Task: estimate the HSE06-D3(BJ)//r2SCAN+rVV10 result for the etch step (*O)3Si(CH3) + H(g) → (*O)3Si(CH2•) + H2(g) (H• taking H) on α-cristobalite SiO₂ cut along the (101) plane and hydroxylated to 4.9 Q³ Si–OH groups per nm² (simulation cell of 1.63 nm²).
Answer: E_LUMO − E_vac of the slab (after the step, any gaseous product desorbed) -2.92 eV

Task: estimate the HSE06-D3(BJ)//r2SCAN+rVV10 result for the etch step (*Si)3Si(CH3) + HF(g) + H2O(g) → (*Si)2SiF(CH3) + *SiH + H2O(g) (HF breaking the Si-Si back bond, with H2O as the proton's relay) on CH₃-Si(111) (every atop Si site bearing one CH₃) (simulation cell of 1.15 nm²) (remark: its k-points omit Γ, so the gap may be too wide).
Answer: E_LUMO − E_vac of the slab (after the step, any gaseous product desorbed) -2.63 eV

Task: estimate the r2SCAN+rVV10 result for the reaction F* + H* → HF(g) (recombinative desorption) at the two atoms of one dimer (Si-F and Ge-H) on otherwise clean Si(001)-2×1 (in-plane supercell area of 2.36 nm²) (remark: its k-points omit Γ, so the gap may be too wide).
Answer: E_LUMO of the reacted slab vs. vacuum (any gas-phase product removed) -4.75 eV

Task: estimate the HSE06-D3(BJ)//r2SCAN+rVV10 result for the etch step (*Ge)3GeH + H2O(g) + H2O(g) → (*Ge)2GeH(OH) + *GeH + H2O(g) (H2O breaking the Ge-Ge back bond, with a second H2O as the proton's relay) on H-Ge(111) surface with each top Ge atom singly terminated (simulation cell of 1.25 nm²) (remark: its k-points omit Γ, so the gap may be too wide).
Answer: E_LUMO − E_vac of the slab (after the step, any gaseous product desorbed) -2.84 eV

Task: estimate the HSE06-D3(BJ)//r2SCAN+rVV10 result for the etch step (*C)3SiH + HF(g) → (*C)3SiF + H2(g) (HF replacing H) on 4H-SiC(0001) surface with each topmost Si atom terminated by one H atom (simulation cell of 0.98 nm²) (remark: on the hexagonally stacked one of this polytype's two terraces).
Answer: E_LUMO − E_vac of the slab (after the step, any gaseous product desorbed) -3.29 eV

Q: What does HSE06-D3(BJ)//r2SCAN+rVV10 give for the reaction N-H* + SiH3(NMe2) → N-SiH3* + HNMe2 (first ligand exchange) on β-Si3N4(0001) with 6.0 NH2 and 6.0 NH per nm² (1.50 nm² cell)?
A: The E_LUMO of the reacted slab vs. vacuum (any gas-phase product removed) is -0.81 eV.